Computed values

## HfO<sub>2</sub> (space group Pca2<sub>1</sub>), point defect V<sub>O</sub>, charge +1, spin 1/2, on the O site with 3 Hf at a mean 2.10 Å, about C1 symmetry, nucleus: Hf with 7 O at 2.04 to 2.26 Å, 6.47 Å from the atom with the most spin
r2SCAN on HSE06 geometries results
remark: hardly checked against measurements for such a metal; the electron may be partly the host's own; the orbital term is left out, and may be large; the isotropic part lacks core polarization
isotropic hyperfine coupling constant of ¹⁷⁷Hf: 15.6 MHz
axial part (A∥ − A<sub>iso</sub>)/2 of the ¹⁷⁷Hf hyperfine tensor: 0.50 MHz

## ordered Hf<sub>0.5</sub>Zr<sub>0.5</sub>O<sub>2</sub> (space group Pc), nearest-neighbor Al<sub>Zr</sub>–V<sub>O</sub> pair, polar orthorhombic phase, Hf and Zr in alternate (001) planes, charge +2, spin 1/2, on the O site with 2 Hf and 2 Zr at a mean 2.19 Å, about C1 symmetry, nucleus: Hf with 6 O at 2.00 to 2.21 Å, 3.26 Å from the atom with the most spin
DD-PBE0 on HSE06 geometries results
remark: the isotropic part lacks core polarization
isotropic hyperfine coupling constant of ¹⁷⁷Hf: -4.04 MHz
axial part (A∥ − A<sub>iso</sub>)/2 of the ¹⁷⁷Hf hyperfine tensor: -0.19 MHz